Calculated properties

Task: estimate the DFT (r2SCAN) result for the (0001) surface plane of Mg-Ag-Zn compound MgAg12Zn6 in R-3, no. 148.
Answer: work function 4.52 eV

Q: What does DFT (r2SCAN) give for the (11-24) surface of ScBC in P63/mmc?
A: The work function is 3.15 eV.